DFT results

Calculations on EuF2 (Pnma) with r²SCAN (remark: the magnetic order is undecided) yield a net magnetization of 2.33 μB per atom. Calculations on Sc4AlN3 (scandium aluminum nitride) (P63/mmc) with r²SCAN yield a net magnetization of 0.00 μB per atom. Calculations on WMoTeSe3 (Cm) with HSE yield a net magnetization of 0.00 μB per atom. Calculations on BaLa9Al2N8 (barium lanthanum aluminum nitride) (P4mm) with r²SCAN yield a net magnetization of 0.00 μB per atom. With r2SCAN+rVV10, we obtain for W5N6 (tungsten nitride) (P63/mcm) a net magnetization of 0.00 μB per atom. With r2SCAN+U, we obtain for Ni7FeGe8Te8O48 (P-3) a net magnetization of 0.03 μB per atom. With r2SCAN+rVV10, we obtain for TlZr2AsSe2 (R3m) a net magnetization of 0.00 μB per atom. With r²SCAN, we obtain for Ca12Hf5GeO24 (P2/m) a net magnetization of 0.00 μB per atom. With r2SCAN+rVV10, we obtain for SnOF2 (Cmcm) a net magnetization of 0.00 μB per atom. Calculations on Ni3MnO4 (nickel manganese oxide) (I4/mmm) with r2SCAN+U yield a net magnetization of 0.00 μB per atom. Calculations on Zr6In2C5 (R-3m) with r²SCAN yield a net magnetization of 0.00 μB per atom. With r²SCAN, we obtain for Mg2RhV3O8 (magnesium rhodium vanadium oxide) (R-3m) a net magnetization of 0.43 μB per atom. Calculations on K6Li5TlBa5Zn6GeF36 (Cm) with r²SCAN yield a net magnetization of 0.00 μB per atom. Calculations on Ba2BiInSeS4 (Cmc21) with r2SCAN+rVV10 yield a net magnetization of 0.00 μB per atom. Calculations on BaSrNi2O6 (barium strontium nickel oxide) (P-6m2) with r2SCAN+rVV10 yield a net magnetization of 0.00 μB per atom. With r²SCAN, we obtain for Y6RhSe5 (yttrium rhodium selenide) (C2/m) (remark: the magnetic order is undecided) a net magnetization of 0.05 μB per atom.